DFT results

With WC, we obtain for AlB₄N₅ (Imm2) (external pressure of 12 GPa) a calculated band gap of 3.20 eV.
With HSE06, we obtain for ordered PbS₀.₄Se₀.₆ (I4/mmm) (+3% biaxial strain in (001), no Poisson relaxation) a calculated band gap of 0.97 eV.
Calculations on FeV₂ (P3̄m1) with HSE06 yield a calculated band gap of 0.00 eV.
With M06-SX, we obtain for Al₂AsGaP₂ (P3m1) a calculated band gap of 2.11 eV.